When NbAlMo6 [P4/mmm] (+3% isotropic strain within the (001) plane) is calculated with r2SCAN, the unit cell dimension a is 4.595 angstrom, the unit-cell edge length c is 6.179 angstrom, the density ρ is 8.852 g/cc, the avg. NN distance r_NN is 2.763 angstrom, the min. Al–1NN distance is 2.780 angstrom and the first-shell Al bond distance (max.) is 2.780 angstrom. We ran r2SCAN on In7Te [Fm-3m] ([111] axis strained uniaxially by -0.8%) (remark: doubtful: the k-mesh, or the interpolation on it, may be too coarse) and found that its unit cell dimension a is 9.605 angstrom, its density ρ is 6.981 g/cc, its first-shell Te bond distance (max.) is 3.407 angstrom and its average lateral strain is 0.213 %. When W2Pd2AgAu [Imma] (at a pressure of 12 GPa) is calculated with r2SCAN, the unit cell dimension a is 3.865 angstrom, the lattice constant b is 3.868 angstrom, the unit-cell edge length c is 24.32 angstrom, the density ρ is 16.18 g/cc, the avg. NN distance r_NN is 2.708 angstrom and the min. Au–1NN distance is 2.734 angstrom. When Rb3K3Cd6AsP5 [P31m] is calculated with HSE06, the unit cell dimension a is 7.684 angstrom, the unit-cell edge length c is 10.45 angstrom, the density ρ is 3.971 g/cc and the avg. NN distance r_NN is 2.912 angstrom. When Ca5Au4Mg [P4/mmm] ([001] axis strained uniaxially by -2.4%) is calculated with r2SCAN, the unit cell dimension a is 3.676 angstrom, the unit-cell edge length c is 18.34 angstrom, the density ρ is 6.784 g/cc, the avg. NN distance r_NN is 3.137 angstrom, the min. Au–1NN distance is 3.081 angstrom and the first-shell Au bond distance (max.) is 3.163 angstrom. We ran r2SCAN on Ba4RhP [C2/m] and found that its unit cell dimension a is 16.07 angstrom, its lattice constant b is 4.583 angstrom, its unit-cell edge length c is 7.971 angstrom, its density ρ is 3.913 g/cc, its avg. NN distance r_NN is 3.080 angstrom and its lattice angle β of the conventional cell is 98.95 °. We ran PBEsol on Co3Ni3GeSi5 [Pmm2] (-1% isotropic strain within the (001) plane) and found that its unit cell dimension a is 2.835 angstrom, its lattice constant b is 3.314 angstrom, its unit-cell edge length c is 14.29 angstrom, its density ρ is 7.000 g/cc, its avg. NN distance r_NN is 2.332 angstrom and its min. Ge–1NN distance is 2.335 angstrom. We ran r2SCAN on Mg2ScPd9 [R-3m] and found that its unit cell dimension a is 5.164 angstrom, its unit-cell edge length c is 26.45 angstrom, its density ρ is 8.575 g/cc, its avg. NN distance r_NN is 2.695 angstrom, its min. Sc–1NN distance is 2.981 angstrom and its first-shell Sc bond distance (max.) is 2.981 angstrom. We ran r2SCAN on ordered Y2Si2.5Ge0.5 [C2/m] ([001] axis strained uniaxially by +1%) and found that its unit cell dimension a is 7.245 angstrom, its lattice constant b is 8.433 angstrom, its unit-cell edge length c is 7.299 angstrom, its density ρ is 4.628 g/cc, its avg. NN distance r_NN is 2.689 angstrom and its min. Si–1NN distance is 2.406 angstrom. We ran PBEsol on CrPd2Ag [P4/mmm] (at a pressure of 4 GPa) and found that its unit cell dimension a is 3.946 angstrom, its unit-cell edge length c is 3.710 angstrom, its density ρ is 10.71 g/cc, its avg. NN distance r_NN is 2.708 angstrom, its min. Pd–1NN distance is 2.708 angstrom and its first-shell Pd bond distance (max.) is 2.790 angstrom. When Ni2AgSn6 [C2/m] (+0.75% isotropic strain within the (001) plane) is calculated with r2SCAN, the unit cell dimension a is 13.04 angstrom, the lattice constant b is 4.220 angstrom, the unit-cell edge length c is 9.137 angstrom, the density ρ is 7.946 g/cc, the avg. NN distance r_NN is 2.659 angstrom and the min. Ni–1NN distance is 2.598 angstrom. We ran HSE06 on Al5P2AsSb2 [Imm2] (at a pressure of 6 GPa) and found that its unit cell dimension a is 3.994 angstrom, its lattice constant b is 3.995 angstrom, its unit-cell edge length c is 28.25 angstrom, its density ρ is 3.796 g/cc, its avg. NN distance r_NN is 2.410 angstrom and its min. Sb–1NN distance is 2.555 angstrom.